Relaxed structures from a DFT study of Si(OEt)4 adsorbed on bare TiN(111), ending in Ti

They can include metastable forms and reference structures, such as a clean host or a free molecule. Learned potentials proposed many of the starting structures, and made any amorphous part.

A slab (C8H20N57O23SiTi76, net moment 13.7 μB), relaxed in r2SCAN+rVV10 with the first 76 atoms held:
185
Lattice="13.0203 0 0 -6.5102 11.2759 0 0 0 32" pbc="T T F"
O 1.713 0.198 5
O 6.853 0.791 5
O 11.992 1.385 5
O 4.112 1.978 5
O 9.251 2.572 5
O 1.371 3.165 5
O 6.51 3.759 5
O -1.371 4.352 5
O 3.769 4.946 5
O 8.909 5.539 5
O 1.028 6.133 5
O 6.168 6.726 5
O -1.713 7.319 5
O 3.426 7.913 5
O -4.454 8.506 5
O 0.685 9.1 5
O 5.825 9.693 5
O -2.056 10.287 5
O 3.084 10.88 5
Ti 3.426 0.396 5.95
Ti 8.566 0.989 5.95
Ti 0.685 1.583 5.95
Ti 5.825 2.176 5.95
Ti 10.964 2.769 5.95
Ti 3.084 3.363 5.95
Ti 8.223 3.957 5.95
Ti 0.343 4.55 5.95
Ti 5.482 5.143 5.95
Ti -2.398 5.737 5.95
Ti 2.741 6.33 5.95
Ti 7.881 6.924 5.95
Ti 0 7.517 5.95
Ti 5.14 8.111 5.95
Ti -2.741 8.704 5.95
Ti 2.398 9.298 5.95
Ti -5.482 9.891 5.95
Ti -0.343 10.485 5.95
Ti 4.797 11.078 5.95
N 0 0 7.17
N 5.14 0.594 7.17
N 10.279 1.187 7.17
N 2.398 1.78 7.17
N 7.538 2.374 7.17
N -0.343 2.967 7.17
N 4.797 3.561 7.17
N 9.937 4.154 7.17
N 2.056 4.748 7.17
N 7.195 5.341 7.17
N -0.685 5.935 7.17
N 4.454 6.528 7.17
N -3.426 7.122 7.17
N 1.713 7.715 7.17
N 6.853 8.309 7.17
N -1.028 8.902 7.17
N 4.112 9.495 7.17
N -3.769 10.089 7.17
N 1.371 10.682 7.17
Ti 1.713 0.198 8.389
Ti 6.853 0.791 8.389
Ti 11.992 1.385 8.389
Ti 4.112 1.978 8.389
Ti 9.251 2.572 8.389
Ti 1.371 3.165 8.389
Ti 6.51 3.759 8.389
Ti -1.371 4.352 8.389
Ti 3.769 4.946 8.389
Ti 8.909 5.539 8.389
Ti 1.028 6.133 8.389
Ti 6.168 6.726 8.389
Ti -1.713 7.319 8.389
Ti 3.426 7.913 8.389
Ti -4.454 8.506 8.389
Ti 0.685 9.1 8.389
Ti 5.825 9.693 8.389
Ti -2.056 10.287 8.389
Ti 3.084 10.88 8.389
N 3.425 0.398 9.622
N 8.565 0.988 9.623
N 0.683 1.588 9.626
N 5.825 2.177 9.622
N 10.966 2.775 9.63
N 3.081 3.367 9.626
N 8.228 3.959 9.626
N 0.339 4.555 9.634
N 5.484 5.145 9.623
N -2.394 5.738 9.634
N 2.736 6.331 9.63
N 7.886 6.924 9.626
N -0.001 7.514 9.634
N 5.139 8.112 9.623
N -2.738 8.701 9.629
N 2.396 9.294 9.626
N -5.483 9.892 9.621
N -0.344 10.481 9.625
N 4.796 11.078 9.622
Ti 13.017 0.001 10.857
Ti 5.138 0.597 10.857
Ti 10.278 1.188 10.856
Ti 2.395 1.787 10.86
Ti 7.538 2.376 10.858
Ti -0.336 2.976 10.874
Ti 4.798 3.564 10.859
Ti 9.935 4.166 10.874
Ti 2.048 4.743 10.872
Ti 7.2 5.342 10.861
Ti -0.688 5.936 10.91
Ti 4.454 6.531 10.856
Ti -3.426 7.116 10.873
Ti 1.704 7.722 10.874
Ti 6.853 8.313 10.858
Ti -1.019 8.9 10.873
Ti 4.112 9.495 10.861
Ti -3.771 10.091 10.855
Ti 1.368 10.68 10.861
N 1.713 0.198 12.069
N 6.853 0.796 12.072
N 11.993 1.383 12.069
N 4.113 1.978 12.073
N 9.247 2.571 12.071
N 1.369 3.168 12.093
N 6.506 3.758 12.074
N -1.371 4.358 12.115
N 3.773 4.945 12.071
N 8.909 5.541 12.093
N 1.024 6.134 12.109
N 6.166 6.727 12.069
N -1.712 7.318 12.112
N 3.427 7.916 12.073
N -4.459 8.509 12.071
N 0.683 9.101 12.093
N 5.823 9.694 12.079
N -2.058 10.292 12.068
N 3.083 10.881 12.072
Ti 3.424 0.395 13.198
Ti 8.57 0.986 13.199
Ti 0.688 1.567 13.184
Ti 5.826 2.173 13.206
Ti 10.952 2.737 13.185
Ti 3.098 3.357 13.19
Ti 8.213 3.947 13.192
Ti 5.487 5.148 13.2
Ti 2.773 6.33 13.186
Ti 7.868 6.929 13.189
Ti 5.144 8.106 13.204
Ti -2.76 8.733 13.186
Ti 2.406 9.304 13.195
Ti -5.482 9.896 13.203
Ti -0.35 10.502 13.187
Ti 4.795 11.08 13.203
Ti 0.34 4.559 13.291
Ti -2.397 5.742 13.297
Ti 0.001 7.512 13.294
O 0.309 4.573 15.396
O -2.338 5.738 15.401
O 0.023 7.486 15.416
Si -0.672 5.942 15.618
H 1.414 2.898 15.741
H 2.003 9.433 15.735
H 8.811 5.081 15.882
H -0.451 9.426 15.899
H -4.175 7.569 16.145
H -0.962 2.341 16.249
C 0.793 3.575 16.342
C 9.633 5.581 16.404
C 0.106 8.596 16.353
C 1.536 8.981 16.621
C -3.817 6.917 16.948
H 2.143 8.126 16.923
C -0.333 2.826 17.003
H 1.449 4.08 17.052
H 10.019 4.923 17.182
O -0.794 5.938 17.283
H -0.417 8.296 17.26
H 1.571 9.74 17.406
H -2.99 7.411 17.461
H 0.081 2.041 17.639
H -0.953 3.484 17.611
H 8.385 6.778 17.658
H 1.072 6.545 17.972
C 0.167 6.029 18.317
H 0.469 5.021 18.621
H -0.718 7.763 19.278
C -0.433 6.737 19.515
H -1.326 6.208 19.85
H 0.284 6.762 20.337

A slab (C8H20N57O23SiTi76, net moment 13.7 μB), relaxed in r2SCAN+rVV10 with the first 76 atoms held:
185
Lattice="13.0203 0 0 -6.5102 11.2759 0 0 0 32" pbc="T T F"
O 1.713 0.198 5
O 6.853 0.791 5
O 11.992 1.385 5
O 4.112 1.978 5
O 9.251 2.572 5
O 1.371 3.165 5
O 6.51 3.759 5
O -1.371 4.352 5
O 3.769 4.946 5
O 8.909 5.539 5
O 1.028 6.133 5
O 6.168 6.726 5
O -1.713 7.319 5
O 3.426 7.913 5
O -4.454 8.506 5
O 0.685 9.1 5
O 5.825 9.693 5
O -2.056 10.287 5
O 3.084 10.88 5
Ti 3.426 0.396 5.95
Ti 8.566 0.989 5.95
Ti 0.685 1.583 5.95
Ti 5.825 2.176 5.95
Ti 10.964 2.769 5.95
Ti 3.084 3.363 5.95
Ti 8.223 3.957 5.95
Ti 0.343 4.55 5.95
Ti 5.482 5.143 5.95
Ti -2.398 5.737 5.95
Ti 2.741 6.33 5.95
Ti 7.881 6.924 5.95
Ti 0 7.517 5.95
Ti 5.14 8.111 5.95
Ti -2.741 8.704 5.95
Ti 2.398 9.298 5.95
Ti -5.482 9.891 5.95
Ti -0.343 10.485 5.95
Ti 4.797 11.078 5.95
N 0 0 7.17
N 5.14 0.594 7.17
N 10.279 1.187 7.17
N 2.398 1.78 7.17
N 7.538 2.374 7.17
N -0.343 2.967 7.17
N 4.797 3.561 7.17
N 9.937 4.154 7.17
N 2.056 4.748 7.17
N 7.195 5.341 7.17
N -0.685 5.935 7.17
N 4.454 6.528 7.17
N -3.426 7.122 7.17
N 1.713 7.715 7.17
N 6.853 8.309 7.17
N -1.028 8.902 7.17
N 4.112 9.495 7.17
N -3.769 10.089 7.17
N 1.371 10.682 7.17
Ti 1.713 0.198 8.389
Ti 6.853 0.791 8.389
Ti 11.992 1.385 8.389
Ti 4.112 1.978 8.389
Ti 9.251 2.572 8.389
Ti 1.371 3.165 8.389
Ti 6.51 3.759 8.389
Ti -1.371 4.352 8.389
Ti 3.769 4.946 8.389
Ti 8.909 5.539 8.389
Ti 1.028 6.133 8.389
Ti 6.168 6.726 8.389
Ti -1.713 7.319 8.389
Ti 3.426 7.913 8.389
Ti -4.454 8.506 8.389
Ti 0.685 9.1 8.389
Ti 5.825 9.693 8.389
Ti -2.056 10.287 8.389
Ti 3.084 10.88 8.389
N 3.426 0.396 9.622
N 8.568 0.995 9.63
N 0.682 1.587 9.626
N 5.83 2.178 9.625
N 10.961 2.774 9.634
N 3.086 3.364 9.622
N 8.228 3.958 9.634
N 0.337 4.55 9.629
N 5.487 5.144 9.626
N -2.401 5.733 9.634
N 2.742 6.332 9.622
N 7.883 6.921 9.63
N -0.003 7.514 9.626
N 5.139 8.112 9.623
N -2.743 8.701 9.625
N 2.399 9.298 9.622
N -5.484 9.893 9.624
N -0.343 10.483 9.622
N 4.795 11.083 9.627
Ti -0.004 0.006 10.863
Ti 5.139 0.594 10.857
Ti 10.285 1.193 10.874
Ti 2.398 1.783 10.858
Ti 7.537 2.387 10.874
Ti -0.352 2.964 10.873
Ti 4.801 3.564 10.86
Ti 9.937 4.154 10.91
Ti 2.056 4.751 10.855
Ti 7.195 5.335 10.874
Ti -0.697 5.94 10.873
Ti 4.455 6.533 10.859
Ti -3.419 7.123 10.872
Ti 1.715 7.715 10.857
Ti 6.851 8.311 10.857
Ti -1.033 8.9 10.86
Ti 4.109 9.498 10.86
Ti -3.771 10.092 10.86
Ti 1.37 10.684 10.856
N 1.715 0.197 12.074
N 6.849 0.79 12.068
N 11.991 1.387 12.094
N 4.107 1.978 12.07
N 9.253 2.576 12.113
N 1.374 3.164 12.069
N 6.51 3.76 12.093
N -1.376 4.353 12.116
N 3.767 4.948 12.071
N 8.909 5.537 12.107
N 1.03 6.136 12.067
N 6.163 6.728 12.073
N -1.715 7.322 12.092
N 3.426 7.915 12.08
N -4.457 8.511 12.073
N 0.685 9.102 12.068
N 5.824 9.694 12.072
N -2.057 10.291 12.073
N 3.083 10.879 12.073
Ti 3.427 0.396 13.204
Ti 8.554 0.96 13.187
Ti 0.701 1.577 13.191
Ti 5.81 2.165 13.185
Ti 3.089 3.365 13.2
Ti 0.38 4.555 13.179
Ti 5.472 5.147 13.189
Ti 2.743 6.328 13.205
Ti 7.861 6.947 13.19
Ti 0.013 7.525 13.182
Ti 5.142 8.114 13.205
Ti -2.744 8.719 13.195
Ti 2.393 9.297 13.204
Ti -5.487 9.891 13.201
Ti -0.339 10.481 13.197
Ti 4.798 11.066 13.194
Ti 10.966 2.772 13.297
Ti 8.234 3.958 13.298
Ti -2.409 5.737 13.29
O 10.992 2.876 15.409
O 8.256 3.905 15.404
O -2.389 5.716 15.405
Si 9.927 4.175 15.613
H -0.23 1.997 15.824
H 6.285 3.55 15.775
H -0.603 6.648 15.801
H -2.314 8.432 15.85
H 7.481 1.364 15.987
H 10.916 0.335 16.214
C 7.223 3.473 16.339
C -1.551 6.471 16.326
C -1.138 2.251 16.383
C -2.21 7.767 16.715
C 7.456 2.069 16.827
C 11.254 1.029 16.991
H -0.889 3.001 17.134
H -3.199 7.609 17.144
H 7.182 4.195 17.154
H -1.342 5.832 17.184
O 9.962 4.106 17.285
H 8.389 1.994 17.383
H -1.584 8.292 17.442
H 6.631 1.769 17.478
H 11.991 0.509 17.606
H 10.403 1.296 17.616
H 8.581 5.594 17.754
C 9.381 5.002 18.218
H -2.88 5.718 18.555
H 8.057 3.559 19.149
C 8.862 4.241 19.42
H 9.668 3.656 19.866
H 8.485 4.938 20.172

A slab (C8H20N57O23SiTi76, net moment 13.7 μB), relaxed in r2SCAN+rVV10 with the first 76 atoms held:
185
Lattice="13.0203 0 0 -6.5102 11.2759 0 0 0 32" pbc="T T F"
O 1.713 0.198 5
O 6.853 0.791 5
O 11.992 1.385 5
O 4.112 1.978 5
O 9.251 2.572 5
O 1.371 3.165 5
O 6.51 3.759 5
O -1.371 4.352 5
O 3.769 4.946 5
O 8.909 5.539 5
O 1.028 6.133 5
O 6.168 6.726 5
O -1.713 7.319 5
O 3.426 7.913 5
O -4.454 8.506 5
O 0.685 9.1 5
O 5.825 9.693 5
O -2.056 10.287 5
O 3.084 10.88 5
Ti 3.426 0.396 5.95
Ti 8.566 0.989 5.95
Ti 0.685 1.583 5.95
Ti 5.825 2.176 5.95
Ti 10.964 2.769 5.95
Ti 3.084 3.363 5.95
Ti 8.223 3.957 5.95
Ti 0.343 4.55 5.95
Ti 5.482 5.143 5.95
Ti -2.398 5.737 5.95
Ti 2.741 6.33 5.95
Ti 7.881 6.924 5.95
Ti 0 7.517 5.95
Ti 5.14 8.111 5.95
Ti -2.741 8.704 5.95
Ti 2.398 9.298 5.95
Ti -5.482 9.891 5.95
Ti -0.343 10.485 5.95
Ti 4.797 11.078 5.95
N 0 0 7.17
N 5.14 0.594 7.17
N 10.279 1.187 7.17
N 2.398 1.78 7.17
N 7.538 2.374 7.17
N -0.343 2.967 7.17
N 4.797 3.561 7.17
N 9.937 4.154 7.17
N 2.056 4.748 7.17
N 7.195 5.341 7.17
N -0.685 5.935 7.17
N 4.454 6.528 7.17
N -3.426 7.122 7.17
N 1.713 7.715 7.17
N 6.853 8.309 7.17
N -1.028 8.902 7.17
N 4.112 9.495 7.17
N -3.769 10.089 7.17
N 1.371 10.682 7.17
Ti 1.713 0.198 8.389
Ti 6.853 0.791 8.389
Ti 11.992 1.385 8.389
Ti 4.112 1.978 8.389
Ti 9.251 2.572 8.389
Ti 1.371 3.165 8.389
Ti 6.51 3.759 8.389
Ti -1.371 4.352 8.389
Ti 3.769 4.946 8.389
Ti 8.909 5.539 8.389
Ti 1.028 6.133 8.389
Ti 6.168 6.726 8.389
Ti -1.713 7.319 8.389
Ti 3.426 7.913 8.389
Ti -4.454 8.506 8.389
Ti 0.685 9.1 8.389
Ti 5.825 9.693 8.389
Ti -2.056 10.287 8.389
Ti 3.084 10.88 8.389
N 3.426 0.396 9.624
N 8.565 0.991 9.624
N 0.684 1.586 9.627
N 5.825 2.177 9.624
N 10.968 2.773 9.626
N 3.081 3.367 9.628
N 8.222 3.957 9.624
N 0.344 4.554 9.634
N 5.479 5.146 9.628
N -2.395 5.738 9.627
N 2.738 6.33 9.634
N 7.881 6.925 9.624
N 0.002 7.516 9.634
N 5.137 8.108 9.628
N -2.738 8.704 9.628
N 2.397 9.295 9.627
N -5.482 9.891 9.624
N -0.343 10.481 9.627
N 4.797 11.078 9.623
Ti 0 0.002 10.86
Ti 5.138 0.595 10.861
Ti 10.279 1.188 10.859
Ti 2.399 1.779 10.86
Ti 7.536 2.376 10.864
Ti -0.338 2.981 10.878
Ti 4.797 3.562 10.861
Ti 9.935 4.157 10.857
Ti 2.062 4.74 10.881
Ti 7.194 5.344 10.863
Ti -0.697 5.936 10.878
Ti 4.441 6.527 10.879
Ti -3.43 7.125 10.86
Ti 1.716 7.727 10.879
Ti 6.852 8.31 10.861
Ti -1.02 8.894 10.88
Ti 4.112 9.499 10.859
Ti -3.77 10.091 10.862
Ti 1.37 10.687 10.858
N 1.714 0.195 12.076
N 6.854 0.794 12.074
N 11.993 1.387 12.074
N 4.112 1.976 12.073
N 9.247 2.573 12.072
N 1.363 3.173 12.098
N 6.509 3.758 12.077
N -1.362 4.354 12.096
N 3.762 4.954 12.101
N 8.903 5.54 12.07
N 1.027 6.134 12.051
N 6.163 6.728 12.078
N -1.704 7.322 12.099
N 3.421 7.905 12.096
N -4.458 8.508 12.077
N 0.681 9.092 12.098
N 5.826 9.698 12.073
N -2.055 10.285 12.078
N 3.085 10.885 12.07
Ti 3.431 0.393 13.201
Ti 8.57 0.99 13.202
Ti 0.692 1.565 13.193
Ti 5.826 2.17 13.204
Ti 10.949 2.762 13.188
Ti 3.094 3.341 13.188
Ti 8.223 3.958 13.203
Ti 5.495 5.135 13.201
Ti -2.42 5.734 13.184
Ti 7.88 6.921 13.201
Ti 5.147 8.128 13.19
Ti -2.756 8.705 13.197
Ti 2.409 9.316 13.185
Ti -5.484 9.89 13.205
Ti -0.34 10.501 13.194
Ti 4.797 11.081 13.199
Ti 0.36 4.591 13.294
Ti 2.699 6.324 13.297
Ti 0.028 7.483 13.302
O 0.345 4.571 15.404
O 2.742 6.279 15.42
O 0.034 7.455 15.414
Si 1.049 6.11 15.619
H -0.613 2.805 15.731
H 5.429 5.566 15.722
H 4.174 7.676 15.893
H -1.48 8.734 15.903
H 0.684 9.968 16.149
H -2.228 4.634 16.243
C -0.312 3.668 16.339
C 3.745 6.773 16.348
C -0.626 8.279 16.418
C 4.806 5.738 16.61
H 4.381 4.782 16.916
C -1.508 4.302 16.999
C 0.311 9.328 16.955
H 0.438 3.322 17.052
H -0.992 7.615 17.201
O 0.995 6.21 17.287
H 3.227 7.069 17.259
H 5.483 6.094 17.39
H 1.16 8.864 17.459
H -2.009 3.562 17.626
H -1.223 5.155 17.615
H -0.217 9.963 17.67
H 2.448 4.869 17.933
C 1.558 5.398 18.298
H 0.831 4.633 18.596
H 2.651 6.994 19.285
C 1.893 6.242 19.51
H 0.999 6.759 19.862
H 2.267 5.612 20.319

A slab (C8H20N57O23SiTi76, net moment 10.7 μB), relaxed in r2SCAN+rVV10 with the first 76 atoms held:
185
Lattice="13.0203 0 0 -6.5102 11.2759 0 0 0 32" pbc="T T F"
O 1.713 0.198 5
O 6.853 0.791 5
O 11.992 1.385 5
O 4.112 1.978 5
O 9.251 2.572 5
O 1.371 3.165 5
O 6.51 3.759 5
O -1.371 4.352 5
O 3.769 4.946 5
O 8.909 5.539 5
O 1.028 6.133 5
O 6.168 6.726 5
O -1.713 7.319 5
O 3.426 7.913 5
O -4.454 8.506 5
O 0.685 9.1 5
O 5.825 9.693 5
O -2.056 10.287 5
O 3.084 10.88 5
Ti 3.426 0.396 5.95
Ti 8.566 0.989 5.95
Ti 0.685 1.583 5.95
Ti 5.825 2.176 5.95
Ti 10.964 2.769 5.95
Ti 3.084 3.363 5.95
Ti 8.223 3.957 5.95
Ti 0.343 4.55 5.95
Ti 5.482 5.143 5.95
Ti -2.398 5.737 5.95
Ti 2.741 6.33 5.95
Ti 7.881 6.924 5.95
Ti 0 7.517 5.95
Ti 5.14 8.111 5.95
Ti -2.741 8.704 5.95
Ti 2.398 9.298 5.95
Ti -5.482 9.891 5.95
Ti -0.343 10.485 5.95
Ti 4.797 11.078 5.95
N 0 0 7.17
N 5.14 0.594 7.17
N 10.279 1.187 7.17
N 2.398 1.78 7.17
N 7.538 2.374 7.17
N -0.343 2.967 7.17
N 4.797 3.561 7.17
N 9.937 4.154 7.17
N 2.056 4.748 7.17
N 7.195 5.341 7.17
N -0.685 5.935 7.17
N 4.454 6.528 7.17
N -3.426 7.122 7.17
N 1.713 7.715 7.17
N 6.853 8.309 7.17
N -1.028 8.902 7.17
N 4.112 9.495 7.17
N -3.769 10.089 7.17
N 1.371 10.682 7.17
Ti 1.713 0.198 8.389
Ti 6.853 0.791 8.389
Ti 11.992 1.385 8.389
Ti 4.112 1.978 8.389
Ti 9.251 2.572 8.389
Ti 1.371 3.165 8.389
Ti 6.51 3.759 8.389
Ti -1.371 4.352 8.389
Ti 3.769 4.946 8.389
Ti 8.909 5.539 8.389
Ti 1.028 6.133 8.389
Ti 6.168 6.726 8.389
Ti -1.713 7.319 8.389
Ti 3.426 7.913 8.389
Ti -4.454 8.506 8.389
Ti 0.685 9.1 8.389
Ti 5.825 9.693 8.389
Ti -2.056 10.287 8.389
Ti 3.084 10.88 8.389
N 3.424 0.398 9.624
N 8.568 0.995 9.627
N 0.682 1.586 9.626
N 5.829 2.178 9.625
N 10.964 2.771 9.636
N 3.084 3.365 9.624
N 8.23 3.958 9.634
N 0.336 4.549 9.631
N 5.484 5.144 9.624
N -2.398 5.734 9.636
N 2.741 6.329 9.621
N 7.881 6.923 9.627
N -0.002 7.511 9.624
N 5.141 8.115 9.622
N -2.745 8.703 9.622
N 2.401 9.298 9.622
N -5.485 9.895 9.626
N -0.345 10.487 9.62
N 4.796 11.081 9.629
Ti -1.036 8.899 10.849
Ti 1.375 10.68 10.846
Ti 13.014 0.004 10.868
Ti 5.137 0.606 10.862
Ti 10.277 1.19 10.877
Ti 2.392 1.78 10.856
Ti 7.54 2.381 10.866
Ti -0.346 2.973 10.881
Ti 4.799 3.557 10.865
Ti 9.947 4.151 10.883
Ti 2.053 4.751 10.865
Ti 7.199 5.341 10.863
Ti -0.689 5.928 10.879
Ti 4.456 6.532 10.854
Ti -3.427 7.123 10.869
Ti 1.715 7.718 10.853
Ti 6.854 8.31 10.862
Ti 4.112 9.499 10.867
Ti -3.771 10.092 10.862
N 1.717 0.196 12.077
N 6.845 0.788 12.073
N 11.992 1.385 12.09
N 4.1 1.98 12.069
N 9.259 2.571 12.133
N 1.375 3.171 12.082
N 6.478 3.76 12.077
N -1.372 4.35 12.134
N 3.768 4.946 12.069
N 8.926 5.553 12.095
N 1.03 6.133 12.073
N 6.167 6.733 12.071
N -1.714 7.323 12.078
N 3.428 7.92 12.075
N -4.457 8.506 12.084
N 0.685 9.101 12.051
N 5.821 9.698 12.082
N -2.06 10.29 12.066
N 3.09 10.87 12.077
Ti 3.442 0.406 13.198
Ti 8.525 0.963 13.204
Ti 0.709 1.581 13.192
Ti 5.852 2.191 13.23
Ti 3.105 3.355 13.19
Ti 8.203 3.97 13.207
Ti 0.377 4.55 13.241
Ti 5.467 5.176 13.19
Ti 2.75 6.339 13.195
Ti 7.862 6.92 13.211
Ti 0.01 7.538 13.169
Ti 5.142 8.114 13.206
Ti -2.741 8.712 13.201
Ti 2.382 9.303 13.197
Ti -5.485 9.889 13.207
Ti -0.349 10.452 13.173
Ti 4.791 11.077 13.22
Ti 10.984 2.736 13.276
Ti -2.392 5.763 13.264
O 7.563 2.305 14.479
H 0.66 5.601 15.19
Si 9.647 4.301 15.331
H 5.738 2.024 15.446
O 10.566 2.847 15.398
O -2.168 5.509 15.366
H 11.814 0.385 15.601
H -0.049 3.965 15.566
C 6.8 2.273 15.702
C 0.13 4.981 15.951
H 10.093 0.279 16.091
H 6.792 3.279 16.119
H 7.363 0.259 16.203
C 11.075 0.663 16.371
C -1.154 5.659 16.371
H 7.309 5.448 16.513
H -1.003 6.735 16.509
C 11.064 2.156 16.573
C 7.321 1.247 16.671
H -0.943 2.518 16.772
H 0.842 4.893 16.773
H -3.853 7.058 16.83
O 9.008 4.304 16.854
H 8.317 1.529 17.015
H 11.394 0.165 17.291
H -1.545 5.238 17.302
C 8.05 5.272 17.305
H 10.423 2.442 17.408
H 6.658 1.192 17.537
C 8.7 6.581 17.695
H 7.943 7.265 18.083
H 7.539 4.819 18.158
H -3.564 6.429 18.467

A slab (C8H20N57O23SiTi76, net moment 11.1 μB), relaxed in r2SCAN+rVV10 with the first 76 atoms held:
185
Lattice="13.0203 0 0 -6.5102 11.2759 0 0 0 32" pbc="T T F"
O 1.713 0.198 5
O 6.853 0.791 5
O 11.992 1.385 5
O 4.112 1.978 5
O 9.251 2.572 5
O 1.371 3.165 5
O 6.51 3.759 5
O -1.371 4.352 5
O 3.769 4.946 5
O 8.909 5.539 5
O 1.028 6.133 5
O 6.168 6.726 5
O -1.713 7.319 5
O 3.426 7.913 5
O -4.454 8.506 5
O 0.685 9.1 5
O 5.825 9.693 5
O -2.056 10.287 5
O 3.084 10.88 5
Ti 3.426 0.396 5.95
Ti 8.566 0.989 5.95
Ti 0.685 1.583 5.95
Ti 5.825 2.176 5.95
Ti 10.964 2.769 5.95
Ti 3.084 3.363 5.95
Ti 8.223 3.957 5.95
Ti 0.343 4.55 5.95
Ti 5.482 5.143 5.95
Ti -2.398 5.737 5.95
Ti 2.741 6.33 5.95
Ti 7.881 6.924 5.95
Ti 0 7.517 5.95
Ti 5.14 8.111 5.95
Ti -2.741 8.704 5.95
Ti 2.398 9.298 5.95
Ti -5.482 9.891 5.95
Ti -0.343 10.485 5.95
Ti 4.797 11.078 5.95
N 0 0 7.17
N 5.14 0.594 7.17
N 10.279 1.187 7.17
N 2.398 1.78 7.17
N 7.538 2.374 7.17
N -0.343 2.967 7.17
N 4.797 3.561 7.17
N 9.937 4.154 7.17
N 2.056 4.748 7.17
N 7.195 5.341 7.17
N -0.685 5.935 7.17
N 4.454 6.528 7.17
N -3.426 7.122 7.17
N 1.713 7.715 7.17
N 6.853 8.309 7.17
N -1.028 8.902 7.17
N 4.112 9.495 7.17
N -3.769 10.089 7.17
N 1.371 10.682 7.17
Ti 1.713 0.198 8.389
Ti 6.853 0.791 8.389
Ti 11.992 1.385 8.389
Ti 4.112 1.978 8.389
Ti 9.251 2.572 8.389
Ti 1.371 3.165 8.389
Ti 6.51 3.759 8.389
Ti -1.371 4.352 8.389
Ti 3.769 4.946 8.389
Ti 8.909 5.539 8.389
Ti 1.028 6.133 8.389
Ti 6.168 6.726 8.389
Ti -1.713 7.319 8.389
Ti 3.426 7.913 8.389
Ti -4.454 8.506 8.389
Ti 0.685 9.1 8.389
Ti 5.825 9.693 8.389
Ti -2.056 10.287 8.389
Ti 3.084 10.88 8.389
N 3.423 0.399 9.629
N 8.571 0.991 9.624
N 0.685 1.585 9.635
N 5.827 2.176 9.623
N 10.967 2.77 9.633
N 3.078 3.363 9.629
N 8.226 3.956 9.623
N 0.341 4.546 9.634
N 5.481 5.146 9.621
N -2.396 5.737 9.628
N 2.738 6.328 9.627
N 7.881 6.927 9.622
N 0 7.517 9.625
N 5.14 8.111 9.624
N -2.744 8.707 9.624
N 2.398 9.296 9.622
N -5.483 9.896 9.627
N -0.345 10.487 9.621
N 4.798 11.082 9.626
Ti 4.798 3.557 10.848
Ti 0.003 0.004 10.874
Ti 5.138 0.594 10.862
Ti 10.278 1.196 10.872
Ti 2.393 1.787 10.88
Ti 7.541 2.376 10.862
Ti -0.342 2.96 10.885
Ti 9.938 4.154 10.867
Ti 2.05 4.749 10.869
Ti 7.199 5.347 10.852
Ti -0.683 5.933 10.863
Ti 4.445 6.534 10.864
Ti -3.426 7.124 10.862
Ti 1.718 7.712 10.869
Ti 6.851 8.31 10.862
Ti -1.03 8.905 10.859
Ti 4.114 9.5 10.853
Ti -3.77 10.096 10.865
Ti 1.369 10.682 10.856
N 1.712 0.203 12.092
N 6.846 0.793 12.073
N 11.99 1.39 12.112
N 4.12 1.969 12.069
N 9.242 2.57 12.085
N 1.366 3.154 12.14
N 6.514 3.759 12.061
N -1.388 4.341 12.097
N 3.775 4.95 12.077
N 8.913 5.543 12.078
N 1.037 6.164 12.081
N 6.169 6.73 12.072
N -1.719 7.324 12.073
N 3.427 7.923 12.072
N -4.456 8.507 12.076
N 0.685 9.102 12.075
N 5.823 9.686 12.077
N -2.057 10.29 12.079
N 3.078 10.875 12.068
Ti 3.434 0.403 13.199
Ti 8.553 0.969 13.189
Ti 5.818 2.189 13.194
Ti 3.119 3.385 13.211
Ti 8.216 3.971 13.195
Ti 0.339 4.575 13.21
Ti 5.514 5.14 13.178
Ti -2.386 5.756 13.207
Ti 2.722 6.307 13.23
Ti 7.887 6.919 13.207
Ti -0.024 7.542 13.194
Ti 5.124 8.094 13.197
Ti -2.75 8.708 13.205
Ti 2.401 9.286 13.193
Ti -5.482 9.883 13.201
Ti -0.341 10.489 13.209
Ti 4.784 11.046 13.184
Ti 0.687 1.551 13.294
Ti 10.933 2.769 13.263
O 2.12 4.697 14.474
Si -0.44 3.308 15.347
O 0.606 1.958 15.405
O 11.007 2.671 15.396
H 2.877 6.346 15.494
C 2.383 5.37 15.725
H 8.372 2.629 16.005
H -5.87 10.583 16.033
H 10.202 0.935 16.146
H 4.229 4.345 16.14
H 1.422 5.604 16.181
H 2.288 1.169 16.261
C 1.24 1.314 16.544
C 10.366 1.966 16.482
C 3.273 4.559 16.626
H -1.929 5.096 16.772
C 0.58 0.002 16.877
C 9.067 2.635 16.852
H 2.79 3.616 16.882
O -0.205 3.924 16.864
H 12.548 0.132 17.132
H 9.225 3.669 17.16
H -0.451 5.95 17.19
H 11.062 1.958 17.326
C -0.999 5.014 17.349
H 1.185 2.013 17.38
H 3.465 5.115 17.546
H 8.594 2.091 17.672
H -5.42 10.819 17.727
C -1.289 4.804 18.816
H -1.867 3.892 18.973
H -1.862 5.646 19.209
H -0.36 4.723 19.382
